Computed values

| crystal | space group | functional | calculated electronic band gap [eV] |
|---|---|---|---|
| NiTi2O6 | P4_2/mnm, #136 | HSE06 | 1.0 |
| Si7N8 | Imm2, #44 | GW (G0W0@r²SCAN) | 3.8 |